With ωB97M-V//r²SCAN+rVV10, we obtain for the reaction Hf* + 4 F* + 3 CH3SH(g) → Hf vacancy + HfF(SCH3)3(g) + 3 HF(g) at a top Hf atom (originally bonded to 6 F; already out on the surface, 6.3 Å from its lattice site) on fluorinated monoclinic HfO2(-111), with 18.3 F per nm² (in a rebuilt form of the surface, 1.31 nm² cell) (remark: r2SCAN+rVV10 missed its lab check on which materials etch; the surface has many rebuilt forms, and lower ones may exist; the surface is metastable, as it has a lower form) an overall reaction energy per atom removed of 5.38 eV.